Simulation summary

Task: estimate the HSE result for Au replacing Pd (AuPd) in Ca$_{3}$PdAg$_{2}$ [#123] (substitution level 1/4).
Answer: N(E) within ~0.4 eV of E$_{F}$ 0.477 states/eV per atom

Q: What does SCAN+rVV10 give for Ti$_{3}$Ru$_{8}$Al$_{5}$ [#107]?
A: The N(E) within ~0.4 eV of E$_{F}$ is 0.643 states/eV per atom.

Task: estimate the GGA-PBEsol result for Cr$_{2}$Ir [#227].
Answer: N(E) within ~0.4 eV of E$_{F}$ 0.811 states/eV per atom

Q: What does r²SCAN give for a neutral missing Se atom (VSe) (next to 3 Ca and 3 La) in Ca$_{3}$La$_{5}$Se$_{8}$ [#166] (32-atom simulation cell)?
A: The N(E) within ~0.4 eV of E$_{F}$ is 0.486 states/eV per atom.

Q: What does TM give for a neutral missing Pt atom (VPt) in Pt$_{2}$Pd$_{4}$B [#70] (28-atom simulation cell)?
A: The N(E) within ~0.4 eV of E$_{F}$ is 0.941 states/eV per atom.

Q: What does r2SCAN+rVV10 give for Fe replacing Ni (FeNi) (site 1 of 2) in Ni$_{3}$AgAl$_{4}$ [#123] (substitution level 1/12)?
A: The N(E) within ~0.4 eV of E$_{F}$ is 0.341 states/eV per atom, the electron spin polarization in an energy window around E$_{F}$ is 1.41 %, the total magnetic moment per cell is 1.677 μB and the largest on-site spin moment is 1.583 μB.

Task: estimate the GGA-PBEsol result for Fe replacing W (Fe$_{W}$) in VWRhPt [#47] (substitution level 1/8).
Answer: N(E) within ~0.4 eV of E$_{F}$ 0.672 states/eV per atom, electron spin polarization in an energy window around E$_{F}$ -2.01 %, total magnetic moment per cell 1.32 μB and largest on-site spin moment 2.404 μB

Q: What does LDA give for TaNbN [P-3m1]?
A: The N(E) within ~0.4 eV of E$_{F}$ is 0.435 states/eV per atom.

Q: What does TASK give for a neutral Ti-on-Ta antisite defect (TiTa) in Ba$_{3}$Ta$_{2}$TiO$_{9}$ [#164] (45-atom simulation cell)?
A: The N(E) within ~0.4 eV of E$_{F}$ is 0.253 states/eV per atom.

Task: estimate the LDA result for Zn replacing Al (ZnAl) (site 2 of 2) in Ag$_{3}$CuAl$_{2}$ [#156] (substitution level 1/8).
Answer: N(E) within ~0.4 eV of E$_{F}$ 0.271 states/eV per atom

Q: What does GGA-PBEsol give for Fe$_{12}$Al$_{3}$Ga [#44]?
A: The N(E) within ~0.4 eV of E$_{F}$ is 0.878 states/eV per atom, the electron spin polarization in an energy window around E$_{F}$ is -10.62 %, the largest on-site spin moment is 2.150 μB and the energy relative to the composition-weighted average of Fe$_{3}$Ga and Fe$_{3}$Al in their P63/mmc forms is 1.044 meV atom⁻¹.

Task: estimate the r²SCAN result for Ni substituting for Pt (site 1 of 7) in Ru5Pt7 [Cm] (1 in 21).
Answer: N(E) within ~0.4 eV of E$_{F}$ 1.014 states/eV per atom

Q: What does r²SCAN give for Ni7PdCu2Ag2 [P1]?
A: The N(E) within ~0.4 eV of E$_{F}$ is 0.997 states/eV per atom, the electron spin polarization in an energy window around E$_{F}$ is -67.88 % and the largest on-site spin moment is 0.690 μB.

Q: What does r2SCAN+SOC give for Sn replacing Al (SnAl) in Ag$_{7}$Al [#225] (substitution level 1/4)?
A: The N(E) within ~0.4 eV of E$_{F}$ is 0.233 states/eV per atom.

Q: What does HSE give for a neutral Sc vacancy in ScZn2 [P6/mmm] (36-atom cell)?
A: The N(E) within ~0.4 eV of E$_{F}$ is 0.468 states/eV per atom.

Task: estimate the OFR2 result for Y6PAs5 [C2/m].
Answer: N(E) within ~0.4 eV of E$_{F}$ 0.094 states/eV per atom